DFT results

At the rev-vdW-DF2 level, FeWS₃Se (P3m1) shows a unit-cell parameter a of 3.223 Å, a c-axis length of 11.74 Å, a mass density of 6.523 g/cm3, an average distance from each atom to its closest neighbor of 2.371 Å, a shortest bond length from Fe to its first coordination sphere of 2.272 Å and a d_max from Fe to its first coordination shell of 2.272 Å.
At the r2SCAN level, Rb4Pd3Ni3S8 (C2) (-1% biaxial strain in the (001) plane) shows a unit-cell parameter a of 5.819 Å, a unit cell dimension b of 26.99 Å, a c-axis length of 6.060 Å, a mass density of 4.304 g/cm3, an average distance from each atom to its closest neighbor of 2.510 Å and a shortest bond length from Pd to its first coordination sphere of 2.340 Å.
At the PBE+D3(BJ) level, alpha-MgCl₂ (R3̄m) shows a unit-cell parameter a of 3.616 Å, a c-axis length of 17.56 Å, a mass density of 2.385 g/cm3 and an average distance from each atom to its closest neighbor of 2.500 Å. As measured, MgCl2 (R-3m) has a = 3.632, c = 17.795 Å (chloromagnesite, 298 K, X-ray diffraction) and a density of 2.32 g/cm³ (rhombohedral).
At the PBE level, Ni₂Cu₃ (C2/m) ((001) plane strained biaxially by -2.4%) shows a unit-cell parameter a of 7.765 Å, a unit cell dimension b of 3.505 Å, a c-axis length of 5.597 Å, a mass density of 9.123 g/cm3, an average distance from each atom to its closest neighbor of 2.464 Å and a shortest bond length from Cu to its first coordination sphere of 2.470 Å.
At the PBEsol level, 2H-CuInO2 (P63/mmc) (+1.6% biaxial strain in the (11-20) plane) shows a unit-cell parameter a of 3.337 Å, a c-axis length of 11.72 Å, a mass density of 6.281 g/cm3, an average distance from each atom to its closest neighbor of 1.931 Å, a shortest bond length from In to its first coordination sphere of 2.190 Å and a d_max from In to its first coordination shell of 2.217 Å.
At the PBE level, CuSiP₂ (I4̄2d) ((001) plane strained biaxially by +1.2%) shows a unit-cell parameter a of 5.381 Å, a c-axis length of 10.18 Å, a mass density of 3.462 g/cm3, an average distance from each atom to its closest neighbor of 2.287 Å, a shortest bond length from Si to its first coordination sphere of 2.285 Å and a d_max from Si to its first coordination shell of 2.285 Å.
According to PBE+D3(BJ), FeS (P4/nmm) has a unit-cell parameter a of 3.578 Å, a c-axis length of 4.866 Å, a mass density of 4.686 g/cm3, an average distance from each atom to its closest neighbor of 2.168 Å, a shortest bond length from S to its first coordination sphere of 2.168 Å and a d_max from S to its first coordination shell of 2.168 Å. In experiments on it, a = 3.68, c = 5.04 Å (mackinawite) and the density is 4.3 g/cm³ (mackinawite, natural mineral, minor Ni, calculated from X-ray cell).
At the PBEsol level, MoFeIr₂B₂ (Pmn2₁) ((010) plane strained biaxially by +2%) shows a unit-cell parameter a of 3.402 Å, a unit cell dimension b of 5.932 Å, a c-axis length of 6.791 Å, a mass density of 13.52 g/cm3, an average distance from each atom to its closest neighbor of 2.262 Å and a shortest bond length from Ir to its first coordination sphere of 2.152 Å.
At the PBEsol level, NiAuIn2 (P2/m) shows a unit-cell parameter a of 5.577 Å, a unit cell dimension b of 4.487 Å, a c-axis length of 9.271 Å, a mass density of 10.42 g/cm3, an average distance from each atom to its closest neighbor of 2.657 Å and a conventional-cell β of 90.42 °.
At the PBEsol level, ZrPtSi₂ (Pmc2₁) shows a unit-cell parameter a of 3.045 Å, a unit cell dimension b of 6.918 Å, a c-axis length of 6.133 Å, a mass density of 8.803 g/cm3 and an average distance from each atom to its closest neighbor of 2.547 Å.
At the PBEsol level, TaTi₃Zn₂Si₂ (Fmm2) shows a unit-cell parameter a of 5.498 Å, a unit cell dimension b of 7.737 Å, a c-axis length of 10.98 Å, a mass density of 7.277 g/cm3 and an average distance from each atom to its closest neighbor of 2.710 Å.
At the PBE level, InAlN₂ (Pmn2₁) (P = 1.5 GPa) shows a unit-cell parameter a of 3.312 Å, a unit cell dimension b of 5.884 Å, a c-axis length of 5.316 Å, a mass density of 5.443 g/cm3, an average distance from each atom to its closest neighbor of 1.956 Å and a shortest bond length from In to its first coordination sphere of 2.133 Å.